Simulation summary

## orthorhombic Rb2AgAuCl5F (space group #42)
revTPSS results
remark: doubtful: it includes the strain energy of another functional's geometry
formation energy: -1.2 eV/atom

## trigonal VHf3S7Se (space group #156)
rVV10 results
formation energy: -1.4 eV/atom

## Fe3RhSi4 (space group R3)
HSE06 results
remark: doubtful
formation energy: -0.3 eV/atom

## tetragonal Co4PtAl5 (space group #123)
HSE06 results
remark: doubtful: it includes the strain energy of another functional's geometry
formation energy: -0.6 eV/atom